{"formula": "CuAlTeS", "sg": "#9", "xc": "r2SCAN+rVV10", "κ_lat along the a axis at 300 K from the phonon Boltzmann equation in r2SCAN [W/(m·K)]": 7.35, "κL along b at 300 K (r2SCAN, phonon BTE) [W/(m·K)]": 6.75, "c-axis phonon thermal conductivity κph at T = 300 K (Boltzmann transport equation, r²SCAN meta-GGA) [W/(m·K)]": 8.31, "thermal-conductivity-weighted median phonon mean free path at 300 K from r2SCAN BTE calculations [nm]": 188.7, "direction-averaged phonon thermal conductivity of the isotopically pure crystal at 300 K from the Boltzmann transport equation with r2SCAN [W/(m·K)]": 7.68, "four-phonon (4ph) share of scattering among the phonons responsible for heat transport at 300 K from the Peierls–Boltzmann equation in r2SCAN [%]": 10.9}